DFT results

| Formula | Symmetry | Theory | Calculated bandgap [eV] | observed |
|---|---|---|---|---|
| tetragonal ScGa₃P₄ | I4̄2m | HSE06 | 2.12 | - |
| wurtzite beryllium telluride | P6₃mc | HSE06 | 2.90 | BeTe (F-43m): band gap = 2.8 eV (indirect) |